compound	symmetry	system	functional	remark	ρλ along the c-axis [10⁻¹⁶ Ω m²]
tetragonal Ge2LaPd2	I4/mmm, tetragonal	-	GGA-PBEsol	-	8.640
tetragonal Os2Si2Y	I4/mmm, tetragonal	-	GGA-PBE	-	9.120
Ru2Ni	P-62m	-	GGA-PBEsol	-	5.457
trigonal Al3AsN2	P3m1, trigonal	-	GGA-PBE	-	26.25
rhombohedral Sb	-	-	GGA-PBE	doubtful: the k-mesh, or the interpolation on it, may be too coarse	96.35
trigonal CTaTi	P3m1, trigonal	-	GGA-PBEsol	-	7.945
tetragonal HfNiRuSi2	I-4m2, tetragonal	-	GGA-PBE	-	8.904
trigonal CN2Nb2W	P3m1, trigonal	-	GGA-PBEsol	-	91.76
tetragonal CaGe2Pd2	I4/mmm, tetragonal	on the lattice of CaNi2Ge2	GGA-PBEsol	-	10.96
alpha-CTa2	P-3m1, trigonal	-	GGA-PBE	-	19.92
Zn3In2	R-3m	-	GGA-PBE	-	11.27
rhombohedral Al3Cu	R-3m, rhombohedral	-	GGA-PBE	-	6.783